First-principles data

1. LiZnGaGeP2S2 [P-42_1m], temperature: 300: DFT-r2SCAN lattice thermal conductivity in its best direction at 300 K by the Boltzmann equation in r2SCAN 20.53 W/(m K), mean lattice thermal conductivity with one isotope of each element at 300 K by the Boltzmann equation in r2SCAN 16.62 W/(m K), share of the heat-carrying phonons' scattering that is by four-phonon collisions at 300 K by the Boltzmann equation in r2SCAN 9.4 %, free path beyond which half of the heat is carried at 300 K by the Boltzmann equation in r2SCAN 170.2 nm, lattice thermal conductivity along a at 300 K by the Boltzmann equation in r2SCAN 20.53 W/(m K), lattice thermal conductivity along b at 300 K by the Boltzmann equation in r2SCAN 20.53 W/(m K)